Calculated properties

r²SCAN+rVV10 gives a neutral molybdenum vacancy (V_Mo) in Mo3Ni2N (P4132, #213) (supercell size: 24 atoms, reference: pure elements) (remark: doubtful: it includes the strain energy of another functional's geometry) a formation energy of 2.74 eV.

r2SCAN gives SrAu3Sn2(100) (C2/m, #12) (8.3 Å thick film) a calculated band gap of 0.00 eV.

PBEsol gives the (110) surface of LaOH (F-43m) (11.9 Å film) an electron affinity of 1.19 eV.

HSE06 gives Cu3AsS3Se (Cm) a density of states within about 0.4 eV of the Fermi level of 0.008 states/eV per atom.

PBEsol predicts that CdZn5Se4TeS (P3, #143) has a calculated band gap of 1.23 eV.

PBEsol gives a neutral H interstitial in Pd4AuAl (C2/m) (36-atom cell) a density of states within about 0.4 eV of the Fermi level of 0.526 states/eV per atom.

PBEsol predicts that Pb substituting for As (next to 6 Hf) in Hf3ZrBi2As2 (P3m1) (1 in 8) has a density of states within about 0.4 eV of the Fermi level of 0.363 states/eV per atom.

r2SCAN gives GeSi5(001) (P2/c, #13) (slab thickness 12.3 Å, H-passivated) (remark: doubtful: the cells may differ in a second way, such as a distortion that only some of them made, so their differences needn't come from the stated change) an ionization energy of 5.14 eV.